First-principles data

Formula	Space group	System	Functional	Result
ZrSnS2Se2	-	sheet, -1.5% biaxial strain in its plane	revPBE	computed band gap 0.0 eV
GaAl2P3	P3m1	-	PBEsol0	computed band gap 2.9 eV
θ-Ga2Cu	-	-	GGA-PBEsol	energy of formation 0.0 eV per atom
TaNbMo2	Pmmm	applied [010]–[001] shear of +3%	GGA-PBEsol	density of states within about 0.2 eV of the Fermi level 0.645 states/eV per atom; mean Fermi velocity 6.848 10⁵ m/s; energy relative to the unstrained cell 4.893 meV/atom; shear stress 3.329 GPa